Computed values

[HSE] GaHg3Sr4 [Pmm2]: lowest zone-center optical phonon frequency (negative if imaginary) = 29.09 cm-1
[GGA-PBEsol] Hg2Cd3S3Te2 [I-4m2]: lowest zone-center optical phonon frequency (negative if imaginary) = 17.17 cm-1
[PET-OMAD-S+D3(BJ) (machine-learned potential)] InLiGeS4 [I-4]: lowest zone-center optical phonon frequency (negative if imaginary) = 90.52 cm-1
[r²SCAN] TiCrSb [Pnma] (remark: doubtful): lowest zone-center optical phonon frequency (negative if imaginary) = 57.17 cm-1
[MACE-MPA-0 (machine-learned potential)] AlRu12Si3 [P4/mmm]: lowest zone-center optical phonon frequency (negative if imaginary) = -77.43 cm-1
[PET-OMat-S (machine-learned potential)] Hg2Pb3S4Te [Imm2]: lowest zone-center optical phonon frequency (negative if imaginary) = -26.42 cm-1
[EAM (force field)] Au3Ti [Pmmn]: lowest zone-center optical phonon frequency (negative if imaginary) = 47.82 cm-1
[HSE] Sc4PdAg3 [P4/mmm]: lowest zone-center optical phonon frequency (negative if imaginary) = 59.65 cm-1
[PET-OMat-S (machine-learned potential)] NiMnCoFe3 [P4mm]: lowest zone-center optical phonon frequency (negative if imaginary) = 134.8 cm-1
[SevenNet-0+D3(BJ) (machine-learned potential)] Hf2LaNaO6 [R3]: lowest zone-center optical phonon frequency (negative if imaginary) = 31.32 cm-1
[SevenNet-0 (machine-learned potential)] TiHgCu2S2Se2 [Fmm2]: lowest zone-center optical phonon frequency (negative if imaginary) = 28.53 cm-1
[SevenNet-l3i5 (machine-learned potential)] In3Sc2BN6 [P3m1]: lowest zone-center optical phonon frequency (negative if imaginary) = -775.4 cm-1
[PET-MAD-S 1.6 (machine-learned potential)] La4RhAg3 [Pmm2]: lowest zone-center optical phonon frequency (negative if imaginary) = 10.29 cm-1
[GGA-PBEsol] Ni6TiAs [P4/mmm]: lowest zone-center optical phonon frequency (negative if imaginary) = 131.5 cm-1
[MACE-MPA-0 (machine-learned potential)] Ni9Fe2Co [P4/mmm]: lowest zone-center optical phonon frequency (negative if imaginary) = 111.1 cm-1
[MACE-MPA-0 (machine-learned potential)] PbHfSn2O6 [P4mm]: lowest zone-center optical phonon frequency (negative if imaginary) = -115.7 cm-1
[PET-OMat-S (machine-learned potential)] GaBPAs [Pmm2]: lowest zone-center optical phonon frequency (negative if imaginary) = 129.9 cm-1
[PET-OMat-S (machine-learned potential)] RbSbTe2 [R3m]: lowest zone-center optical phonon frequency (negative if imaginary) = 50.79 cm-1
[MACE-MPA-0 (machine-learned potential)] LuNi2Al5 [Immm]: lowest zone-center optical phonon frequency (negative if imaginary) = 59.40 cm-1
[GGA-PBEsol] SrKSiO3F [P-6m2], on the lattice of KSrCO3F: lowest zone-center optical phonon frequency (negative if imaginary) = -98.03 cm-1, orientationally averaged electronic relative permittivity εr,∞ = 2.638, n_avg (long-wavelength limit, mean over directions) = 1.624, birefringence Δn (ne − no) = -0.095
[GGA-PBEsol] PbFCl-type lanthanum fluorosulfide, +1% biaxial strain in the (001) plane, other dimensions held: lowest zone-center optical phonon frequency (negative if imaginary) = 87.01 cm-1, orientationally averaged electronic relative permittivity εr,∞ = 5.759, n_avg (long-wavelength limit, mean over directions) = 2.400; vs experimental value: unstrained LaSF (tetragonal, PbFCl type, P4/nmm): refractive index 2.06 (least principal value, immersion)
[BEEF-vdW] InRuNbSc [P4mm]: lowest zone-center optical phonon frequency (negative if imaginary) = 91.29 cm-1
[PET-OMat-S (machine-learned potential)] TaW2TiC4 [P2/m]: lowest zone-center optical phonon frequency (negative if imaginary) = -138.8 cm-1
[SevenNet-l3i5 (machine-learned potential)] LiUO3 [R-3c]: lowest zone-center optical phonon frequency (negative if imaginary) = -113.5 cm-1
[EAM (force field)] Al5Co [P4/mmm]: lowest zone-center optical phonon frequency (negative if imaginary) = 85.65 cm-1
[MACE-MPA-0 (machine-learned potential)] AgGdOTe [P4/nmm]: lowest zone-center optical phonon frequency (negative if imaginary) = 39.60 cm-1
[EAM (force field)] Al4CuNiCo2 [Pmm2]: lowest zone-center optical phonon frequency (negative if imaginary) = -43.19 cm-1
[MACE-MPA-0 (machine-learned potential)] AgSc2CSn [P4/mmm]: lowest zone-center optical phonon frequency (negative if imaginary) = 67.91 cm-1
[PET-OMat-S (machine-learned potential)] matlockite-type BaFCl [P4/nmm]: lowest zone-center optical phonon frequency (negative if imaginary) = 76.98 cm-1
[DFT-LDA] 1T-hafnium diselenide: lowest zone-center optical phonon frequency (negative if imaginary) = 103.6 cm-1
[MACE-MPA-0 (machine-learned potential)] Al3As2Sb [Immm]: lowest zone-center optical phonon frequency (negative if imaginary) = 57.67 cm-1
[GGA-PBEsol] Hf2SiGeO8 [Cmmm]: lowest zone-center optical phonon frequency (negative if imaginary) = 59.24 cm-1